According to HSE06+D3(BJ), t-Te (+1.5% isotropic strain within the (10-10) plane) has a calculated lowest direct band-gap energy E_dir of 0.561 eV. In experiments on unstrained Te (P3121), the band gap is 0.33 eV (298 K).